Calculations on the reaction O-AlMe(OiPr)* → O-AlHMe* + Me2C=O (β-hydride elimination; following O-H* + AlMe2(OiPr) → O-AlMe(OiPr)* + CH4; the grafted Al is bonded to one O and one OH of the surface) on α-cristobalite SiO2(101) with 4.9 single silanols per nm² (1.63 nm² cell) with transition-state theory on rev-vdW-DF2//r²SCAN+rVV10 (remark: not checked against measurements; a higher saddle may lie on the way; the products lie above the transition state) yield a decadic logarithm of the kinetic constant for passing over the barrier, k in s⁻¹, at 100 °C of -15.6, a decadic logarithm of the kinetic constant for passing over the barrier, k in s⁻¹, at 200 °C of -9.5, a decadic logarithm of the kinetic constant for passing over the barrier, k in s⁻¹, at 300 °C of -5.4 and a decadic logarithm of the kinetic constant for passing over the barrier, k in s⁻¹, at 400 °C of -2.6.
Calculations on the reaction (O)2AlMe* + H2O → (O)2Al(OH)* + CH4 (co-reactant's ligand exchange; following O-H* + AlMe3 → O-AlMe2* + CH4 and then O-H* + O-AlMe2* → (O)2AlMe* + CH4; the grafted Al is bonded to one Al, two O and one OH of the surface) on hydroxyl-terminated α-Al₂O₃(0001), 15.3 bridging OH per nm² (1.37 nm² supercell) with transition-state theory on r²SCAN+rVV10 (remark: this method missed its lab check on barriers; a higher saddle may lie on the way) yield a log10 of the rate constant in s⁻¹ from the adsorbed state at 300 °C of 2.0 and a log10 of the rate constant in s⁻¹ from the adsorbed state at 400 °C of 3.5.
Calculations on the reaction NH2* + aniline → NHPh* + NH3 (surface group's replacement) on NH₂/H-terminated Si(100)-(2×1) (one of each per dimer, all NH₂ on the same side of the dimer row) (cell area 1.18 nm²) with transition-state theory on HSE06-D3(BJ)//r²SCAN+rVV10 with a ωB97M-V cluster correction (remark: not checked against measurements) yield a log10 of the rate constant (s⁻¹) for reaction from the adsorbed state at 100 °C of -7.8, a log10 of the rate constant (s⁻¹) for reaction from the adsorbed state at 200 °C of -3.6, a log10 of the rate constant (s⁻¹) for reaction from the adsorbed state at 300 °C of -0.9 and a log10 of the rate constant (s⁻¹) for reaction from the adsorbed state at 400 °C of 1.0.
Calculations on the etch step *NbCl3 + *Cl → NbCl4(g) (the Nb is an adatom, and takes Cl from the terrace) on Nb(110) with a terrace Cl density of 0.8 per nm² (1.23 nm² supercell) with transition-state theory on rev-vdW-DF2//r²SCAN+rVV10 (remark: not checked against measurements; a higher saddle may lie on the way; the products lie above the transition state) yield a decimal logarithm of the rate constant for surmounting the barrier (s⁻¹) at T = 25 °C of 6.0, a decimal logarithm of the rate constant for surmounting the barrier (s⁻¹) at T = 250 °C of 8.8 and a decimal logarithm of the rate constant for surmounting the barrier (s⁻¹) at T = 600 °C of 10.2.
With transition-state theory on HSE06-D3(BJ)//r²SCAN+rVV10 with a CCSD(T) cluster correction, we obtain for the reaction Si2H6(g) → SiH3* + SiH3* (dissociative adsorption; SiH3 goes to the Si atom and SiH3 to the Ga atom) at the two atoms of one dimer (bare Si and bare Ga) on otherwise H-covered Si(001)-2×1 (2.36 nm² cell) (remark: r2SCAN+rVV10 missed its lab check on barriers) a log10 of the rate constant in s⁻¹ from the adsorbed state at 800 °C of 9.1 and a log10 of the rate constant in s⁻¹ from the adsorbed state at 1000 °C of 9.6.
With transition-state theory on RPBE//r²SCAN+rVV10, we obtain for the reaction BH2* → BH* + H* (decomposition of an adsorbed fragment; the group's H moves to a surface Ge atom that is two bonds from its site, and its B atom bonds to a surface Sn atom that is bonded to its site) at the two atoms of one dimer (Ge-BH2 and Sn-H) on otherwise bare Ge(001)-(2×1) (2.56 nm² supercell) (remark: r2SCAN+rVV10 missed its lab check on barriers; the surface rearranged as it relaxed) a decadic logarithm of the kinetic constant for passing over the barrier, k in s⁻¹, at 300 °C of -1.4, a decadic logarithm of the kinetic constant for passing over the barrier, k in s⁻¹, at 400 °C of 0.8 and a decadic logarithm of the kinetic constant for passing over the barrier, k in s⁻¹, at 500 °C of 2.5.
With transition-state theory on HSE06-D3(BJ)//r²SCAN+rVV10, we obtain for the reaction Ge2H6(g) → GeH3* + GeH3* (dissociative adsorption; GeH3 goes to the Ge atom and GeH3 to the Si atom) at two neighbouring rebonded atoms at a step's foot (bare Si and bare Ge) on stepped Si(001)-(2×1) with rebonded SB steps, H-terminated except at the reaction site (4.73 nm² supercell) (remark: r2SCAN+rVV10 missed its lab check on barriers) a log10 of the rate constant in s⁻¹ from the adsorbed state at 800 °C of 9.9 and a log10 of the rate constant in s⁻¹ from the adsorbed state at 1000 °C of 10.3.
With transition-state theory on HSE06-D3(BJ)//r²SCAN+rVV10, we obtain for the reaction NH2* + H* → NH3(g) (recombinative desorption) at two neighbouring top atoms (Ga-NH2 and Ga-H) on (0001)-oriented GaN with +3.0% in-plane lattice strain and an otherwise H-covered surface (75% H coverage of the top-layer atoms, lateral cell area 1.11 nm²) (remark: r2SCAN+rVV10 missed its lab check on barriers; the products lie above the transition state) a decadic logarithm of the kinetic constant for passing over the barrier, k in s⁻¹, at 700 °C of 5.8, a decadic logarithm of the kinetic constant for passing over the barrier, k in s⁻¹, at 900 °C of 7.0 and a decadic logarithm of the kinetic constant for passing over the barrier, k in s⁻¹, at 1100 °C of 7.8.
With transition-state theory on rev-vdW-DF2//r²SCAN+rVV10, we obtain for the etch step (*Ge)3GeH + HF(g) + H2O(g) → (*Ge)2GeHF + *GeH + H2O(g) (HF breaking the Ge-Ge back bond, with H2O as the proton's relay) on Ge(111), with one H on each top Ge atom (1.25 nm² cell) (remark: r2SCAN+rVV10 missed its lab check on barriers) a log10 of the rate constant in s⁻¹ for reaction from the adsorbed state at 25 °C of -21.8, a log10 of the rate constant in s⁻¹ for reaction from the adsorbed state at 250 °C of -7.6 and a log10 of the rate constant in s⁻¹ for reaction from the adsorbed state at 600 °C of -0.1.
With transition-state theory on r²SCAN+rVV10, we obtain for the reaction PH2* → PH* + H* (decomposition of an adsorbed fragment; the group's H moves to a surface As atom that is three or more bonds from its site, and its P atom bonds to a surface Ga atom that is two bonds from its site) at two bonded surface atoms (Ga-PH2 and As-H) on otherwise clean GaAs(110) (1.35 nm² cell) (remark: this method missed its lab check on barriers) a decadic logarithm of the kinetic constant for passing over the barrier, k in s⁻¹, at 400 °C of -1.2, a decadic logarithm of the kinetic constant for passing over the barrier, k in s⁻¹, at 550 °C of 1.2 and a decadic logarithm of the kinetic constant for passing over the barrier, k in s⁻¹, at 700 °C of 2.9.
With transition-state theory on HSE06-D3(BJ)//r²SCAN+rVV10, we obtain for the reaction (O)2TiCl2* + H2O → (O)2TiCl(OH)* + HCl (co-reactant's ligand exchange; following O-H* + TiCl4 → O-TiCl3* + HCl and then O-H* + O-TiCl3* → (O)2TiCl2* + HCl; the grafted Ti is bonded to two O of the surface) on anatase TiO₂(001) with a terminal hydroxyl coverage of 4.7 OH/nm² (1.28 nm² supercell) (remark: r2SCAN+rVV10 missed its lab check on barriers; the products lie above the transition state) a log10 of the rate constant in s⁻¹ from the adsorbed state at 300 °C of 8.1 and a log10 of the rate constant in s⁻¹ from the adsorbed state at 400 °C of 8.8.
With transition-state theory on RPBE//r²SCAN+rVV10, we obtain for the reaction H* + H* → H2(g) (recombinative desorption) at two bonded surface atoms (Ga-H and As-H) on otherwise clean Al₀.₅Ga₀.₅As(110) surface (1.36 nm² supercell) (remark: r2SCAN+rVV10 missed its lab check on barriers; a higher saddle may lie on the way; one random arrangement of the alloy) a decadic logarithm of the kinetic constant for passing over the barrier, k in s⁻¹, at 400 °C of 4.1, a decadic logarithm of the kinetic constant for passing over the barrier, k in s⁻¹, at 550 °C of 5.8 and a decadic logarithm of the kinetic constant for passing over the barrier, k in s⁻¹, at 700 °C of 6.9.